DFT results

formula & symmetry & case & functional & result & measured \\
\hline
Ga2SiSe & I-42d & - & r2SCAN & compression modulus 65 GPa & - \\
orpiment (As2S3) & P21/c & Br substituting for S (site 1 of 3), 8.33% Br & rVV10 & theoretical largest E_g near the Fermi energy 0.737 eV; theoretical HOMO-LUMO gap 0.000 eV & undoped As2S3 (monoclinic, P21/c): band gap 2.5 eV \\
LaPt3Al2 & Cmcm & neutral lanthanum antisite on the aluminum site, 24-atom supercell & r2SCAN & average outward displacement of the defect's nearest neighbors 0.149 Å; maximum displacement of a host atom from its unrelaxed position 0.911 Å & - \\
ThCl4 (110) surface & I41/a & 9.1 Å thick & HISS+SOC & EA 3.54 eV & - \\